Computed values

compound, symmetry, system, theory, density of states within about 0.2 eV of the Fermi energy [states/eV per atom]
C3Hf2NV2, "Pmmm, #47", in the unit cell of Hf2Ta2C3N, DFT (LDA), 0.417
Ti3TaIn2, P4/mmm, -, r²SCAN+SOC, 0.635